Computed values

According to r2SCAN+rVV10, cesium aluminum thorium sulfide (CsAlThS4) in P2_1/m, #11 has a distance to the next valence band of 0.34 eV.
At the hybrid DFT (HSE06) level, alpha-Mg2P2O7 shows a theoretical band gap of 7.28 eV.
At the DFT (r2SCAN) level, Au2Zn2Sn intermetallic in P4/mbm, #127 shows an interband ε2 (0.5 eV) of 109, an interband ε2 (0.75 eV) of 83, an interband ε2 (1 eV) of 58, an interband ε2 (1.25 eV) of 48, an interband ε2 (1.5 eV) of 38 and an interband ε2 (2 eV) of 18.
At the r2SCAN+rVV10 shifted to the HSE06 gap level, palladium tin telluride (PdSnTe3) in C2/m, #12 shows a theoretical onset above band gap of 0.39 eV, an onset of direct absorption at 10 per μm of 1.50 eV, a direct absorption at 589 nm of 48 per μm and an efficiency of an ideal solar cell 0.5 μm thick by direct absorption of 17.8 %.